First-principles data

## AlGa3Te2SeS (space group P3m1)
LDA results
remark: doubtful: it includes the strain energy of another functional's geometry
energy of mixing from Ga4Te2SeS and Al4Te2SeS in the P3m1 structure: 11.92 meV/atom